DFT results

Formula  Case  Functional  Remark  Segregation energy from a substitutional site in bulk W (negative if bound) (most stable site) [eV]
S at the bcc W Σ9 (114)[1-10] symmetric tilt GB  solute coverage of one atom per 0.85 nm²  DFT (PBEsol)  the same calculation in r2SCAN missed its lab check  -3.29